Computed values

Formula & Space group & Theory & Remark & Formation energy per atom [eV atom⁻¹] & measured \\
\hline
In$_{2}$ScYN$_{4}$ & P2$_{1}$/m, monoclinic & r²SCAN+SOC & doubtful: it includes the strain energy of another functional's geometry & -0.97 & - \\
Ta$_{2}$Ba$_{3}$O$_{7}$ & I4/mmm, tetragonal & SevenNet-0 (machine-learned potential) & - & -2.87 & - \\
IrTi$_{2}$Ge$_{2}$ & P4/mnc, tetragonal & r²SCAN+SOC & doubtful: it includes the strain energy of another functional's geometry & -0.67 & - \\
Ga$_{4}$Co$_{5}$Cr & P4/mmm, tetragonal & PET-OMat-S (machine-learned potential) & - & -0.19 & - \\
Mg2Pt5P2 & P4/mmm & r2SCAN meta-GGA & - & -0.74 & - \\
Zn$_{2}$SiO$_{4}$ (zinc silicate) & I$\bar{4}$2m, tetragonal & GGA-PBEsol & - & -2.09 & Zn2SiO4 (R-3): formation enthalpy = -1636.7 kJ/mol (298 K) \\
Al$_{2}$Cu$_{3}$Pt$_{2}$ & R3m, rhombohedral & BEEF-vdW & doubtful: it includes the strain energy of another functional's geometry & -0.21 & - \\
ZnRh$_{4}$Sc$_{3}$ & R$\bar{3}$m, rhombohedral & AM05 & doubtful: it includes the strain energy of another functional's geometry & -0.89 & - \\
Ca5MgSe6 & P-62m & BLYP & doubtful: it includes the strain energy of another functional's geometry & -2.03 & - \\
HfS (hafnium monosulfide) & I4$_{1}$md, tetragonal & DFT-LDA & doubtful: it includes the strain energy of another functional's geometry & -1.82 & - \\
Ni$_{3}$CoFe$_{6}$ & P4mm, tetragonal & rev-vdW-DF2 & doubtful: it includes the strain energy of another functional's geometry & 0.02 & - \\
Re$_{2}$TiS$_{3}$Se$_{3}$ & Cm, monoclinic & PET-OMAD-S (machine-learned potential) & doubtful: it includes the strain energy of another functional's geometry & -0.69 & - \\
BeGeSb2 & I-42d & GGA-PBEsol & - & 0.06 & - \\
Al$_{3}$Rh$_{2}$Nb & P4/mmm, tetragonal & rev-vdW-DF2 & doubtful: it includes the strain energy of another functional's geometry & -0.81 & - \\
ZrSe$_{3}$ (zirconium triselenide) & P2$_{1}$/m, monoclinic & rev-vdW-DF2 & - & -1.09 & - \\
Pd$_{2}$Sc$_{2}$Ge & C2/c, monoclinic & GGA-PBEsol & - & -0.91 & - \\
Ga$_{2}$Mg$_{4}$N & I4$_{1}$/amd, tetragonal & PET-OMAD-S (machine-learned potential) & - & -0.39 & - \\
SrPdCuGe2 & I-4m2 & PET-OMAD-S (machine-learned potential) & - & -0.57 & - \\
La$_{2}$Sr$_{2}$O$_{5}$ & Cmce, orthorhombic & GGA-PBEsol & - & -3.12 & - \\
Ta5W2CN6 & P3m1 & r2SCAN meta-GGA & - & -0.86 & - \\
In$_{2}$Zr$_{4}$N & I4$_{1}$/amd, tetragonal & SevenNet-l3i5 (machine-learned potential) & - & -0.77 & - \\
SnGe2SiSeS7 & P1 & HSE06 hybrid DFT & - & -0.45 & - \\
GaAl$_{7}$Zn$_{2}$Pd$_{6}$Sr$_{4}$ & I$\bar{4}$2m, tetragonal & GGA-PBEsol & - & -0.61 & - \\
Y$_{2}$GeO$_{5}$ (yttrium oxyorthogermanate) & C2/c, monoclinic & DFT-LDA & doubtful: it includes the strain energy of another functional's geometry & -3.25 & - \\